First-principles data

r2SCAN+rVV10 run on cubic InP (110) covered by cubic Li2Se (110) finished: work of separation W_sep = 1.15 J/m2, shortest interatomic distance across the interface = 2.50 Å, interfacial dipole energy = -0.866 eV
r2SCAN+rVV10 run on hexagonal Mg (0001) covered by B2 HoHg (111) finished: work of separation W_sep = 1.64 J/m2, shortest interatomic distance across the interface = 2.68 Å, CPD = 0.0811 eV
r2SCAN+rVV10 run on cubic LaRu2 (111) covered by hexagonal Mg (0001) finished: work of separation W_sep = 1.50 J/m2, shortest interatomic distance across the interface = 2.93 Å, CPD = 1.05 eV
r2SCAN+rVV10 run on P63/mmc Nb2AlC(10-10) on Fm-3m SrTe(100) (remark: this method failed a lab check: work of separation) finished: work of separation W_sep = 0.846 J/m2
r2SCAN+rVV10 run on monoclinic AlGa3N4 (010) [wurtzite (11-20)] covered by rhombohedral Bi (01-12) (remark: this method failed a lab check: work of separation) finished: work of separation W_sep = 0.562 J/m2
r2SCAN+rVV10 run on stannite-type Cu2CdGeTe4 (110) covered by monoclinic HfS3 (001), fit 2 finished: work of separation W_sep = 0.275 J/m2, shortest interatomic distance across the interface = 2.25 Å, interfacial dipole energy = -0.166 eV
r2SCAN+rVV10 run on fcc Cu (110) covered by monoclinic Nb2Se (001) finished: work of separation W_sep = 1.85 J/m2, shortest interatomic distance across the interface = 2.31 Å, CPD = -0.880 eV
r2SCAN+rVV10 run on B2 HoHg (100) covered by orthorhombic PtGe (001) finished: work of separation W_sep = 3.58 J/m2, shortest interatomic distance across the interface = 2.74 Å, CPD = 1.35 eV
r2SCAN+rVV10 run on tetragonal AlInAs2 (100) [zincblende (110)] covered by tetragonal VNi3 (101), fit 2 (remark: this method failed a lab check: work of separation) finished: work of separation W_sep = 3.31 J/m2
r2SCAN+rVV10 run on P-3m1 CaZn2P2(0001) on F-43m GaAs(111)B finished: work of separation W_sep = 1.10 J/m2, shortest interatomic distance across the interface = 2.24 Å, interfacial dipole energy = 0.179 eV
r2SCAN+rVV10 run on Cd(0001) on YF3(111) (β-YF3 structure) (remark: this method failed a lab check: a work of adhesion's change between two substrates) finished: work of separation W_sep = 0.370 J/m2, adhesion work (no more than twice the surface energy of the metal) = 0.373 J/m2, wetting angle = 101 degrees
r2SCAN+rVV10 run on tetragonal CuInS2 (110) covered by orthorhombic perovskite NdScO3 (001), fit 2 finished: work of separation W_sep = 1.12 J/m2, shortest interatomic distance across the interface = 2.13 Å, interfacial dipole energy = -0.493 eV